Computed values

Compound, Case, Theory, Remark, Potential energy V (zero for the slab at rest with the projectile far away) [eV]
clean Pt(111), "one impact of a neutral 6.8 eV Xe atom, incident at 30° from the normal, on a line that passes 0.53 Å from Pt at the top and 0.58 Å from Pt 2.3 Å below the top, slab at 0 K, at the moment of the greatest force on the projectile", RPBE on r2SCAN geometries, "not checked against measurements; one trajectory, not a mean", 5.20
bare Si(100) p(2x2) slab with tilted dimers, "one impact of a neutral 25 eV H atom, incident along the normal, aimed at a point 0.1 Å from the highest Si atom, on a line that passes 0.10 Å from Si at the top and 1.82 Å from Si 1.4 Å below the top, slab at 0 K, at the moment of the greatest force on the projectile", RPBE on r2SCAN geometries, "not checked against measurements; the pseudopotentials make the closest collision's repulsion too low; one trajectory, not a mean", 24.07
"initially bare Cu(111), after adding 9.1 Cl per nm²", "one impact of a neutral 25 eV Ar atom, incident along the normal, on a line that passes 0.30 Å from Cu 0.5 Å below the top and 1.30 Å from Cu 2.5 Å below the top, slab at 0 K, at the moment of the greatest force on the projectile", r2SCAN+rVV10 on r2SCAN geometries, "not checked against measurements; one trajectory, not a mean", 15.97
clean W(100), "one impact of a neutral 15 eV He atom, incident along the normal, on a line that passes 1.46 Å from W at the top and 1.59 Å from W at the top, slab at 0 K, at the moment of the greatest force on the projectile", PBEsol on r2SCAN geometries, "not checked against measurements; one trajectory, not a mean", 12.74
graphite(0001), "one impact of a neutral 56 eV Ar atom, incident along the normal, aimed at a point 0.1 Å from the highest C atom, on a line that passes 0.10 Å from C at the top and 1.36 Å from C at the top, slab at 0 K, at the moment of the greatest force on the projectile", RPBE on r2SCAN geometries, "not checked against measurements; one trajectory, not a mean", 24.43
monoclinic-phase HfO2(-111) without adsorbates, "one impact of a neutral 5 eV O atom, incident along the normal, aimed at a point 0.1 Å from the highest Hf atom, on a line that passes 1.69 Å from O at the top and 0.10 Å from Hf 0.9 Å below the top, slab at 0 K, at the moment of the greatest force on the projectile", PBEsol on r2SCAN geometries, "not checked against measurements; one trajectory, not a mean", 3.09
MoS2 (monolayer), "one impact of a neutral 15 eV Ar atom, incident along the normal, aimed at a point 0.1 Å from the highest Mo atom, on a line that passes 1.77 Å from S at the top and 1.80 Å from S at the top, slab at 0 K, at the moment of the greatest force on the projectile", PBEsol on r2SCAN geometries, "not checked against measurements; one trajectory, not a mean", 8.10
clean Mo(110), "one impact of a neutral 15 eV Ar atom, incident along the normal, on a line that passes 0.87 Å from Mo at the top and 0.84 Å from Mo 2.1 Å below the top, slab at 0 K, at the moment of the greatest force on the projectile", PBEsol on r2SCAN geometries, "not checked against measurements; one trajectory, not a mean", 8.89